{"formula": "PaTl2RbCl8", "sg": "P2/m", "xc": "r²SCAN+rVV10", "E(VB) − E(VB−1) [eV]": 0.21}